DFT results

DFT-LDA predicts that a 2D sheet of WReS₂Te₂ in #6 (1L) (remark: doubtful) has a workfunction of 4.24 eV.
DFT-LDA gives a sheet of HfTaPtSe6 in Cm (2 layers) (remark: doubtful) a workfunction of 4.91 eV.
DFT-LDA predicts that the (100) surface of AuTlSe2 in I-4m2 (3.7 Å film) has a workfunction of 5.67 eV.
PW91 gives the W₂Mo (101̄0) surface in #164 (15.4 Å thick film) a workfunction of 4.36 eV.
DFT (PBE) gives a (101̄0) slab of PtSb (about 11 Å thick, with tin in place of the outermost antimony) a workfunction of 4.36 eV.
DFT (PBE) predicts that the (110) surface of W2MoSi6 in Fmmm (3.9 Å film) has a workfunction of 4.89 eV.
DFT (PBEsol) gives a (311) slab of Au (about 12 Å thick, with iron in place of the outermost gold) a workfunction of 4.44 eV.
rSCAN gives the (001) surface of B20 CoSi in P213 (4.4 Å film) a workfunction of 4.74 eV. In the lab, CoSi (P213) shows a work function of 4.87 eV (polycrystal).
r2SCAN meta-GGA predicts that the rutile VO₂ (100) surface (9.1 Å thick film) has a workfunction of 5.96 eV. In the lab, VO2 (P21/c) shows a work function of 4.81 eV.
rev-vdW-DF2 gives a (110) slab of LiAg₂Cd (about 9 Å thick, with zinc in place of the outermost cadmium) a workfunction of 3.87 eV.
DFT-LDA gives the PdSeS (010) surface in #29 (17.1 Å thick film) a workfunction of 5.27 eV.
DFT (PBE) predicts that the W₄BO (100) surface in #119 (6.5 Å thick film) has a workfunction of 4.45 eV.